crystal  case  functional  remark  net s spin on the atom (in its PAW sphere) [electrons]  net p spin on the atom (in its PAW sphere) [electrons]  net d spin on the atom (in its PAW sphere) [electrons]
low-density amorphous InGaZnO₄ (5.24 g/cm³)  Zn atom (neighbours O at 1.88, 1.96 and 2.00 Å; nearest metal In at 3.02 Å; 2.09 Å from the defect) at an O vacancy (charge +1; the missing O was bonded to 1 In and 2 Zn; nearest metals Zn at 2.1 Å, Zn at 2.2 Å, In at 2.2 Å, Zn at 3.5 Å and In at 5.0 Å)  r²SCAN  a learned potential made the glass; this form is never the stable one in HSE06  0.006  0.008  0.013